First-principles data

## VCo3Be2 (Pmma)
r2SCAN results
shear modulus μ: 129 GPa
Young's modulus (Y): 318 GPa

## LaHfFe2 (Pmm2)
r2SCAN results
volume: 20.2 A^3/atom

## Mg3Ta2N4 (P2_1/m), spin-unpolarized
r2SCAN results
theoretical energy band gap: 0.00 eV

## YbYI5 (C2/m)
r2SCAN+rVV10 results
net magnetic moment μ: 0.00 Bohr magnetons per atom